DFT results

DFT (r2SCAN) gives Cl_As in zinc-blende gallium arsenide (charge +2) (remark: rough, as a distortion around the defect is nearly unstable) a k_stretch(Cl–Ga) for the 4 nearest Ga atoms of -0.6 eV/Å².